First-principles data

LDA run on (010) CdCu₂GeS₃Se surface (Cm, No. 8), 3.9 Å thick film finished: ionization potential = 5.85 eV
HSE12s run on ordered HfSe₁.₂Te₀.₈ (Cm, No. 8), free-standing 2D crystal, 1L (remark: doubtful: this k-mesh is coarse for a metal) finished: ionization potential = 5.27 eV
r2SCAN+D3(BJ) run on copper cadmium indium selenide CuCd₂InSe₄ (Cm, No. 8), (010) face, 10.5 Å thick film finished: ionization potential = 5.00 eV
HSEsol run on calcium lead bromide Ca₂PbBr₆, Se_{Br} center (next to 1 Ca and 2 Pb) in a sheet, site fraction 1/18 finished: ionization potential = 7.11 eV
r²SCAN run on (110) clinopyroxene FeGe₂NaO₆ surface, 13.1 Å thick film (remark: not the ground state) finished: ionization potential = 6.90 eV
optB86b-vdW run on antifluorite Rb2O (Fm-3m), (110) surface, 19.0 Å film finished: ionization potential = 2.44 eV
HSE run on K2HOBr (P21/m), (010) surface, 4.2 Å film finished: ionization potential = 6.08 eV
r2SCAN+rVV10 run on (112̄0) GeMgO₆Y₂ surface (R3̄, No. 148), 5.4 Å thick film finished: ionization potential = 6.53 eV
r2SCAN+rVV10 run on (010) Ga₂NP surface (Cm, No. 8), 7.0 Å thick film finished: ionization potential = 5.20 eV
r2SCAN+D3(BJ)-ATM+SOC run on Hf2ZrSnS8 (C2/m), sheet, 1 layer finished: ionization potential = 6.82 eV
HSE run on cadmium mercury sulfide Cd₂HgS₃ (Cmc2₁, No. 36), (100) face, 6.2 Å thick film finished: ionization potential = 6.43 eV
r²SCAN run on (010) ordered Ga₀.₈Al₀.₂As surface (Cm, No. 8), 4.0 Å thick film finished: ionization potential = 5.56 eV
GGA-PBEsol run on (100) CdSTe₂Zn₂ surface (I4̄m2, No. 119), 6.3 Å thick film finished: ionization potential = 5.10 eV
r²SCAN run on In5P4Sb, (010) film, about 11 Å thick ({110} on the underlying cubic axes), with As for the outermost P finished: ionization potential = 4.68 eV
r2SCAN+D3(BJ) run on calcium zinc oxide Ca₅ZnO₆ (C2/m, No. 12), (010) face, 10.0 Å thick film finished: ionization potential = 3.48 eV
HSE06+D3 run on S₂Te (C2, No. 5), free-standing 2D crystal, 1L finished: ionization potential = 6.22 eV
vdW-DF-C09 run on Mo2SeTe3 (C2/m), sheet, 2 layers finished: ionization potential = 5.21 eV
r2SCAN+rVV10 run on Li2PtBr6 (P-31m), sheet, 3 layers finished: ionization potential = 7.27 eV
vdW-DF3-opt2 run on (112̄0) Cl₆GeScTl surface (P312, No. 149), 13.4 Å thick film finished: ionization potential = 6.99 eV
HSE run on cesium scandium manganese bromide CsScMnBr₆ (P312, No. 149), (112̄0) face, 6.8 Å thick film finished: ionization potential = 7.55 eV
LDA run on (101̄1) hexagonal La₂O₃ surface, 11.8 Å thick film finished: ionization potential = 2.67 eV
GGA-PBEsol run on (010) BrHORb₂ surface (P2₁/m, No. 11), 11.0 Å thick film finished: ionization potential = 4.45 eV
r²SCAN run on rhodium sulfide Rh₂S₃ (Pbcn, No. 60), (010) face, 8.9 Å thick film finished: ionization potential = 5.63 eV
PBE0@PBE run on rubidium potassium chloride RbK₂Cl₃ (Immm, No. 71), (010) face, 12.7 Å thick film finished: ionization potential = 7.54 eV
HISS+SOC run on (112̄0) Ga₅N₂P₂Sb surface (R3m, No. 160), 5.5 Å thick film (remark: doubtful: this k-mesh is coarse for a metal) finished: ionization potential = 5.09 eV
HISS+SOC run on gold thallium sulfide AuTlS₂ (P4/mbm, No. 127), (100) face, 3.7 Å thick film finished: ionization potential = 5.88 eV
LDA run on (100) GeKNO surface (Pca2₁, No. 29), 8.6 Å thick film finished: ionization potential = 4.80 eV
HSE run on AlB2N3 (P63/mcm), sheet, 5 layers finished: ionization potential = 6.03 eV
HSE run on MgCd2Zn2Se5 (R3m), (11-20) surface, 6.2 Å film finished: ionization potential = 6.28 eV
HSE run on calcium arsenide CaAs₂ (Pnma, No. 62), (010) face, 3.8 Å thick film finished: ionization potential = 4.87 eV
vdW-DF-cx run on gallium antimonide GaSb (P4₂/mnm, No. 136), (001) face, 8.7 Å thick film finished: ionization potential = 4.76 eV [lab value: GaSb (F-43m): ionisation energy 4.76 eV]
GGA-PBEsol run on mercury zinc telluride HgZn₂Te₃ (I4̄m2, No. 119), (100) face, 8.8 Å thick film finished: ionization potential = 5.02 eV